r2SCAN+rVV10 gives BAsO3 (R3) a ΔHf of -1.9 eV/atom.
DFT (r2SCAN) gives CuBa (P63/mmc) a Cu d-band centre (occupied states only) of -2.96 eV.
DFT (r2SCAN) predicts that Cr3Y2Si4 (Cmcm) has a ΔHf of -0.6 eV/atom.
r2SCAN+rVV10 gives MoCoSrN3 (Cc) a ρ of 5.35 g/cc, an energy above the convex hull of competing phases of 96 meV/atom and a cohesive energy Ec of 5.18 eV/atom.
r2SCAN+U gives FeCuLi2O4 (P2/c) a bulk modulus B0 of 111 GPa.
r2SCAN+rVV10 predicts that PdMnSb6 (Pn-3) has a cell volume per atom of 26 Å³ per atom.
Experimentally, Bi3Fe (phase not stated) has a band gap of 0 eV (a metal, no gap). r2SCAN+DMFT at 600 K with a fixed double counting, paramagnetic predicts that Bi3Fe (Pnma) (double counting: fixed, bands: r2scan, kelvin: 600) has a DMFT spectral gap in the paramagnetic state of 0.0 eV, a largest long-lived local moment of the paramagnet along a single axis from dynamical mean-field theory of 1.24 μ_B and a maximum instantaneous local moment along a single axis (DMFT) of 2.09 μ_B.
r2SCAN+rVV10 gives BiTi2O6 (P-1) a ΔHf of -2.6 eV/atom.